First-principles data

1. gaseous PdBr, name: palladium monobromide: G0W0@ωB97X-D3(BJ)//ωB97X-D3(BJ) (remark: not checked against measurements) EB of occupied level 7 (numbered from the HOMO, degenerate levels grouped) 11.8 eV, EB of occupied level 8 (numbered from the HOMO, degenerate levels grouped) 12.8 eV, EB of occupied level 9 (numbered from the HOMO, degenerate levels grouped) 22.6 eV
2. gaseous Pt(CO)2(SMe2), name: dicarbonyl(dimethyl sulfide)platinum: G0W0@ωB97X-D3(BJ)//ωB97X-D3(BJ) (remark: not checked against measurements) EB of occupied level 7 (numbered from the HOMO, degenerate levels grouped) 13.0 eV, EB of occupied level 8 (numbered from the HOMO, degenerate levels grouped) 13.6 eV, EB of occupied level 9 (numbered from the HOMO, degenerate levels grouped) 15.0 eV, EB of occupied level 10 (numbered from the HOMO, degenerate levels grouped) 15.2 eV, EB of occupied level 11 (numbered from the HOMO, degenerate levels grouped) 15.3 eV, EB of occupied level 12 (numbered from the HOMO, degenerate levels grouped) 15.4 eV
3. gaseous Fe(OH), name: hydroxoiron: G0W0@ωB97X-D3(BJ)//ωB97X-D3(BJ) (remark: not checked against measurements; a ground state's spin is unsure) EB of occupied level 7 (numbered from the HOMO, degenerate levels grouped) 12.4 eV, EB of occupied level 8 (numbered from the HOMO, degenerate levels grouped) 13.0 eV, EB of occupied level 9 (numbered from the HOMO, degenerate levels grouped) 13.5 eV, EB of occupied level 10 (numbered from the HOMO, degenerate levels grouped) 14.2 eV, EB of occupied level 11 (numbered from the HOMO, degenerate levels grouped) 16.2 eV, EB of occupied level 12 (numbered from the HOMO, degenerate levels grouped) 17.0 eV
4. gaseous RhF2Cl, name: chlorodifluororhodium: G0W0@ωB97X-D3(BJ)//ωB97X-D3(BJ) (remark: not checked against measurements) EB of occupied level 7 (numbered from the HOMO, degenerate levels grouped) 12.5 eV, EB of occupied level 8 (numbered from the HOMO, degenerate levels grouped) 13.2 eV, EB of occupied level 9 (numbered from the HOMO, degenerate levels grouped) 13.4 eV, EB of occupied level 10 (numbered from the HOMO, degenerate levels grouped) 13.9 eV, EB of occupied level 11 (numbered from the HOMO, degenerate levels grouped) 14.4 eV, EB of occupied level 12 (numbered from the HOMO, degenerate levels grouped) 14.7 eV
5. gaseous PH(tBu), name: (tert-butyl)hydridophosphorus: G0W0@ωB97X-D3(BJ)//ωB97X-D3(BJ) (remark: not checked against measurements) EB of occupied level 7 (numbered from the HOMO, degenerate levels grouped) 14.0 eV, EB of occupied level 8 (numbered from the HOMO, degenerate levels grouped) 15.3 eV, EB of occupied level 9 (numbered from the HOMO, degenerate levels grouped) 15.5 eV, EB of occupied level 10 (numbered from the HOMO, degenerate levels grouped) 17.6 eV, EB of occupied level 11 (numbered from the HOMO, degenerate levels grouped) 19.8 eV, EB of occupied level 12 (numbered from the HOMO, degenerate levels grouped) 20.3 eV
6. gaseous Rh(O)H, name: hydridooxorhodium: G0W0@ωB97X-D3(BJ)//ωB97X-D3(BJ) (remark: not checked against measurements) EB of occupied level 7 (numbered from the HOMO, degenerate levels grouped) 12.7 eV, EB of occupied level 8 (numbered from the HOMO, degenerate levels grouped) 12.9 eV, EB of occupied level 9 (numbered from the HOMO, degenerate levels grouped) 13.9 eV, EB of occupied level 10 (numbered from the HOMO, degenerate levels grouped) 14.4 eV, EB of occupied level 11 (numbered from the HOMO, degenerate levels grouped) 14.4 eV, EB of occupied level 12 (numbered from the HOMO, degenerate levels grouped) 14.8 eV
7. gaseous ZrCl4(C2H4), name: tetrachloro(ethylene)zirconium: G0W0@ωB97X-D3(BJ)//ωB97X-D3(BJ) (remark: not checked against measurements) EB of occupied level 7 (numbered from the HOMO, degenerate levels grouped) 13.6 eV, EB of occupied level 8 (numbered from the HOMO, degenerate levels grouped) 14.1 eV, EB of occupied level 9 (numbered from the HOMO, degenerate levels grouped) 15.9 eV, EB of occupied level 10 (numbered from the HOMO, degenerate levels grouped) 17.4 eV, EB of occupied level 11 (numbered from the HOMO, degenerate levels grouped) 20.6 eV, EB of occupied level 12 (numbered from the HOMO, degenerate levels grouped) 24.4 eV
8. gaseous RuF4, name: ruthenium tetrafluoride: G0W0@ωB97X-D3(BJ)//ωB97X-D3(BJ) (remark: not checked against measurements) EB of occupied level 7 (numbered from the HOMO, degenerate levels grouped) 15.1 eV, EB of occupied level 8 (numbered from the HOMO, degenerate levels grouped) 15.5 eV, EB of occupied level 9 (numbered from the HOMO, degenerate levels grouped) 16.1 eV, EB of occupied level 10 (numbered from the HOMO, degenerate levels grouped) 16.1 eV, EB of occupied level 11 (numbered from the HOMO, degenerate levels grouped) 17.2 eV, EB of occupied level 12 (numbered from the HOMO, degenerate levels grouped) 17.2 eV